Calculated properties

When Ir<sub>Al</sub> (site 1 of 4) in kyanite (Al<sub>2</sub>SiO<sub>5</sub>) (1 out of 8) is calculated with DFT-LDA (remark: doubtful: it includes the strain energy of another functional's geometry), the ΔE<sub>sub</sub> is 7.82 eV.

We ran HSE on Cd<sub>Ga</sub> in Zr<sub>6</sub>CuGa<sub>2</sub> (P31m) (1 out of 12) (remark: doubtful: the cells may differ in a second way, such as a distortion that only some of them made, so their differences needn't come from the stated change) and found that its ΔE<sub>sub</sub> is 1.55 eV.

When Si<sub>Al</sub> (site 3 of 5) in Sr<sub>2</sub>MgAl<sub>7</sub> (P-4m2) (1 out of 28) is calculated with r2SCAN+rVV10 (remark: doubtful: it includes the strain energy of another functional's geometry), the ΔE<sub>sub</sub> is 0.33 eV.

When Si substituting for In in InGaSb2 (I-42d) (1 in 8) is calculated with vdW-DF-C09 (remark: doubtful: it includes the strain energy of another functional's geometry), the ΔE<sub>sub</sub> is 1.10 eV.

We ran HSE on S<sub>P</sub> (site 4 of 4) in Zr<sub>7</sub>P<sub>4</sub> (P-1) (1 out of 16) and found that its ΔE<sub>sub</sub> is 0.12 eV.

When Ba<sub>Rb</sub> in RbBS<sub>3</sub> (P2<sub>1</sub>/c) (1 out of 8) is calculated with GGA-PBEsol, the ΔE<sub>sub</sub> is -0.75 eV.

When As<sub>Ge</sub> (site 4 of 9) in SnGe<sub>9</sub>Si<sub>2</sub> (Cm) (1 out of 27) is calculated with PET-MAD-S 1.6 (machine-learned potential), the ΔE<sub>sub</sub> is 0.36 eV.

When I substituting for Te (site 2 of 3) in Hg3Zn2Te5 (F222) (1 in 15) is calculated with r2SCAN+D3(BJ), the ΔE<sub>sub</sub> is 0.41 eV.

We ran MACE-MPA-0+D3(BJ) (machine-learned potential) on P substituting for O (site 4 of 11) in Bi4Ta2O11 (P-1) (1 in 22) and found that its ΔE<sub>sub</sub> is 5.16 eV.

When Ti<sub>Sb</sub> (site 1 of 2) in GST-124 (R3m) (1 out of 8) is calculated with SevenNet-0 (machine-learned potential) (remark: doubtful: it includes the strain energy of another functional's geometry), the ΔE<sub>sub</sub> is -1.24 eV.

When Si<sub>C</sub> (site 2 of 2) in Lu<sub>4</sub>B<sub>3</sub>C<sub>4</sub> (P2/m) (1 out of 16) is calculated with GGA-PBEsol, the ΔE<sub>sub</sub> is 2.95 eV.

When Fe substituting for Rh in V6RhCu (Pm-3) (1 in 4) is calculated with PET-OMat-S (machine-learned potential), the ΔE<sub>sub</sub> is 0.62 eV.

We ran HSE on Zn<sub>Ga</sub> in MgIn<sub>9</sub>Ga<sub>2</sub> (P4/mmm) (1 out of 4) (remark: doubtful: it includes the strain energy of another functional's geometry) and found that its ΔE<sub>sub</sub> is 0.17 eV.

When In<sub>Ga</sub> (site 4 of 6) in Ga<sub>3</sub>AlN<sub>3</sub>As (Pm) (1 out of 12) is calculated with GGA-PBEsol, the ΔE<sub>sub</sub> is 0.27 eV.

We ran r²SCAN on F substituting for Cl in Na2H4BO4Cl (P4/nmm) (1 in 4) and found that its ΔE<sub>sub</sub> is -1.26 eV.

We ran r²SCAN on W<sub>Nb</sub> (site 3 of 3) in Ti<sub>2</sub>Nb<sub>4</sub>N<sub>3</sub> (Cm) (1 out of 12) and found that its ΔE<sub>sub</sub> is 0.98 eV.

When Pb<sub>Sn</sub> in SrSn<sub>2</sub> (P-3m1) (1 out of 18) is calculated with PET-MAD-S 1.6 (machine-learned potential), the ΔE<sub>sub</sub> is 0.22 eV.

When Al<sub>Zn</sub> (site 2 of 2) in ordered Cd<sub>0.5</sub>Zn<sub>0.5</sub>O (P2) (1 out of 6) is calculated with TM (remark: doubtful: it includes the strain energy of another functional's geometry), the ΔE<sub>sub</sub> is -4.01 eV.

We ran r2SCAN+rVV10 on Bi substituting for Pd in SrPdPt2O6 (Cmmm) (1 in 4) and found that its ΔE<sub>sub</sub> is 0.07 eV.

We ran r²SCAN on Co<sub>Al</sub> in Rh2O3(II)-type aluminum(III) oxide (1 out of 16) and found that its ΔE<sub>sub</sub> is 5.03 eV.

When Pt<sub>Ag</sub> in Mg<sub>4</sub>PdAg<sub>2</sub> (R-3m) (1 out of 8) is calculated with r2SCAN+SOC, the ΔE<sub>sub</sub> is -1.58 eV.

When P<sub>C</sub> (site 1 of 4) in ordered Hf<sub>2.5</sub>Zr<sub>0.5</sub>C<sub>2</sub>N (P3m1) (1 out of 16) is calculated with PET-OMAD-S (machine-learned potential), the ΔE<sub>sub</sub> is 1.47 eV.

When Zn<sub>Fe</sub> in Rh2O3(II)-type diiron trioxide (Pbcn) (1 out of 16) is calculated with BEEF-vdW (remark: doubtful: it includes the strain energy of another functional's geometry), the ΔE<sub>sub</sub> is -0.70 eV.

When Bi<sub>Y</sub> (site 2 of 2) in Y<sub>3</sub>SnTe<sub>2</sub> (C2/m) (1 out of 15) is calculated with HSE (remark: doubtful: it includes the strain energy of another functional's geometry), the ΔE<sub>sub</sub> is 2.82 eV.

When Al<sub>Si</sub> (site 1 of 3) in Y<sub>2</sub>Ir<sub>3</sub>Si<sub>5</sub> (C2/c) (1 out of 20) is calculated with GGA-PBEsol, the ΔE<sub>sub</sub> is 0.42 eV.

When La substituting for Ba in BaPtBi3 (P1) (1 in 6) is calculated with r²SCAN, the ΔE<sub>sub</sub> is 0.16 eV.

We ran GGA-PBEsol on Zn<sub>Ga</sub> in Zr<sub>4</sub>GaC<sub>2</sub>P (P-6m2) (1 out of 4) and found that its ΔE<sub>sub</sub> is 1.12 eV.

We ran vdW-DF2 on In<sub>Pt</sub> (next to 3 Se and 3 Te) in ordered PtSe<sub>1.2</sub>Te<sub>0.8</sub> (P-3m1) (1 out of 20) (remark: doubtful: it includes the strain energy of another functional's geometry) and found that its ΔE<sub>sub</sub> is -0.22 eV.

When Sr substituting for K in CsKIn2Pb2 (P4mm) (1 in 4) is calculated with GGA-PBEsol (remark: doubtful), the ΔE<sub>sub</sub> is -0.56 eV.

When Nb substituting for Hf in HfTe3 (P21/m) (1 in 8) is calculated with r2SCAN+D3(BJ) (remark: doubtful), the ΔE<sub>sub</sub> is 1.16 eV.

We ran HSE on C<sub>N</sub> in Ba<sub>4</sub>N<sub>2</sub>FBr (R-3m) (1 out of 8) and found that its ΔE<sub>sub</sub> is 3.47 eV.

When Pd substituting for Cu in Co2AgCu (I4/mmm) (1 in 9) is calculated with r²SCAN (remark: doubtful: it includes the strain energy of another functional's geometry), the ΔE<sub>sub</sub> is -0.14 eV.